{"formula": "cubic IrCoAl2", "sg": "Fm-3m", "case": "at the lattice parameters of IrRhAl2", "xc": "HISS", "theoretical band gap [eV]": 0.00}
{"formula": "monoclinic Mg2Hg2Se3S", "sg": "Pm", "xc": "PBEsol+D3(BJ)", "remark": "doubtful: it includes the strain energy of another functional's geometry", "energy of mixing from MgHgSe2 and MgHgS2 in the Pmn21 structure [meV/atom]": 14.49}
{"formula": "monoclinic ScNbO4", "sg": "C2/m", "case": "(001) in-plane biaxial strain of +1.6%", "xc": "DFT (PBEsol)", "energy relative to the unstrained cell [meV/atom]": 7.334, "mean in-plane stress, positive in tension [GPa]": 5.242}
{"formula": "monoclinic TiRh2Al3", "sg": "Pm", "xc": "PET-MAD-S 1.6 (machine-learned potential)", "bulk modulus [GPa]": 141}
{"formula": "orthorhombic BeCd2HgSe4", "sg": "Pmm2", "xc": "r2SCAN meta-GGA", "density [g/cm³]": 6.088, "mean distance to the nearest neighbour [Å]": 2.453, "lattice constant a [Å]": 4.117, "lattice constant b [Å]": 8.329, "lattice constant c [Å]": 5.969, "mean distance from the Be site to its 4 nearest neighbours [Å]": 2.303}
{"formula": "tetragonal Zn2Co2N", "sg": "P4/mmm", "xc": "HSE06 hybrid DFT", "theoretical band gap [eV]": 0.00}
{"formula": "W3B2", "sg": "P4/mbm", "xc": "r2SCAN+SOC", "volume [Å³/atom]": 11.5}
{"formula": "monoclinic Al4BNPAs3", "sg": "Cm", "xc": "DFT (PBEsol)", "remark": "without LO-TO splitting", "top optical phonon [cm-1]": 732}
{"formula": "rhombohedral Sc2AgC", "sg": "R-3m", "xc": "DFT (PBEsol)", "density of states within about 0.2 eV of the Fermi level [states/eV per atom]": 0.918, "mean Fermi velocity [10⁵ m/s]": 2.770, "shear modulus (Hill average) [GPa]": 40.76, "Young's modulus (Hill average) [GPa]": 106.8, "elastic constant C11 [GPa]": 168.3, "elastic constant C12 [GPa]": 50.01}
{"formula": "tetragonal Sr2CaRuO6", "sg": "I4/m", "xc": "mBEEF", "volume [Å³/atom]": 13.9}
{"formula": "rhombohedral Al4C3", "case": "(11-20) in-plane biaxial strain of +1.5%", "xc": "SCAN+rVV10", "theoretical smallest direct gap [eV]": 2.235}
{"formula": "Mg4Bi2AsPO12", "sg": "Amm2", "case": "at 3 GPa", "xc": "HSE06 hybrid DFT", "theoretical band gap [eV]": 5.00}